Computed values

[PET-OMat-S (machine-learned potential)] Ti5MoRh4 (P4/mmm): C11 = 190.9 GPa, C12 = 206.0 GPa, C13 = 128.7 GPa, C33 = 295.5 GPa, C44 = 50.69 GPa
[DFT-PBEsol] Ta6C (P-31m) (remark: doubtful: the cell is unstable against strain in DFT): C11 = -6.84 GPa, C12 = 522.4 GPa, C13 = 152.4 GPa, C33 = 353.8 GPa, C44 = -66.19 GPa
[BEEF-vdW] palladium(II) sulfide (P6_3/mmc) (remark: doubtful: the cell is unstable against strain in DFT): C11 = 110.6 GPa, C12 = 124.4 GPa, C13 = 91.38 GPa, C33 = 175.9 GPa, C44 = -0.63 GPa
[PET-OMat-S (machine-learned potential)] TlCuBrI (P3m1): C11 = 27.34 GPa, C12 = 14.12 GPa, C13 = 10.31 GPa, C33 = 31.49 GPa, C44 = -6.28 GPa
[EAM (force field)] TiCoPtAl (F-43m): C11 = 83.83 GPa, C12 = 127.9 GPa, C44 = 50.29 GPa
[PET-MAD-S 1.6 (machine-learned potential)] Na2CAs2 (I4/mmm) (remark: doubtful: the cell is unstable against strain in DFT): C11 = 38.00 GPa, C12 = 10.82 GPa, C13 = 7.54 GPa, C33 = 6.34 GPa, C44 = -5.06 GPa
[MACE-MPA-0 (machine-learned potential)] Fe3Co4 (R3): C11 = 244.9 GPa, C12 = 108.9 GPa, C13 = 76.06 GPa, C33 = 285.1 GPa, C44 = 32.08 GPa
[MACE-MPA-0 (machine-learned potential)] CsLaIn2Cl6 (R3): C11 = 14.63 GPa, C12 = 17.37 GPa, C13 = 10.13 GPa, C33 = 13.54 GPa, C44 = 3.13 GPa
[PET-OMat-S (machine-learned potential)] NiAu6 (R-3m): C11 = 190.4 GPa, C12 = 129.5 GPa, C13 = 107.9 GPa, C33 = 206.5 GPa, C44 = 8.71 GPa
[DFT-r2SCAN] Ba2PH (P4/nmm), with the lattice vectors of Ba2AsH: C11 = 13.39 GPa, C12 = 62.64 GPa, C13 = 12.22 GPa, C33 = 79.30 GPa, C44 = 9.92 GPa
[DFT-PBEsol] Co4Pt5Zn (P4/mmm): C11 = 453.0 GPa, C12 = 107.6 GPa, C13 = 180.0 GPa, C33 = 330.4 GPa, C44 = 124.8 GPa, isotropic Poisson ratio (VRH) = 0.300
[PET-OMat-S (machine-learned potential)] NiAu2CuIn2 (P3m1): C11 = 144.8 GPa, C12 = 100.8 GPa, C13 = 77.80 GPa, C33 = 133.4 GPa, C44 = 14.79 GPa
[DFT-PBEsol] TaRhCoZn (F-43m) (remark: doubtful: the cell is unstable against strain in DFT): C11 = 206.4 GPa, C12 = 233.8 GPa, C44 = 109.0 GPa
[PET-OMat-S (machine-learned potential)] HfMnAuRh (F-43m), with the lattice vectors of HfMnIrRh: C11 = 167.5 GPa, C12 = 203.0 GPa, C44 = 65.87 GPa
[PET-OMat-S (machine-learned potential)] Zr5Pt4Au (P4/mmm) (remark: doubtful: the cell is unstable against strain in DFT): C11 = 103.7 GPa, C12 = 155.8 GPa, C13 = 149.6 GPa, C33 = 215.0 GPa, C44 = 56.03 GPa
[PET-MAD-S 1.6 (machine-learned potential)] Hf2Al2C (R-3m) (remark: doubtful: the cell is unstable against strain in DFT): C11 = 213.9 GPa, C12 = 36.67 GPa, C13 = 39.74 GPa, C33 = 269.9 GPa, C44 = -128.3 GPa